1. Rb2K3Cl5 (space group C2/m), (010) surface, 5.3 Å film: PBE0@PBE E$_{vac}$ − E$_{VBM}$ 6.96 eV